Formula & System & Method & Remark & Shortest bond from adsorbate N to surface Hf [Å] & Largest change in N-O bond length on adsorption [Å] \\
\hline
amorphous HfO$_{2}$ with 6.7 F per nm², with adsorbed NO & molecularly adsorbed at 0.84 per nm² & r²SCAN+rVV10 & one small patch, and a learned potential made the glass; the surface is metastable, as it has a lower form & 2.52 & -0.010 \\